DFT results

Formula; Space group; System; Method; Remark; me* [m_e]
MoS2Se2W; Pm; +2% biaxial strain in the (001) plane, other dimensions held; GFN1-xTB (tight binding); -; 0.88
ordered Ga0.5Al0.5P; R3m; -1.5% uniaxial strain along [1-100]; DFT (PBE); doubtful; 0.32
Ge2O6Sn; C222; -; PBEsol+D3(BJ); -; 0.50
BaCdCl2F2; R-3m; -; DFT (PBE); -; 0.45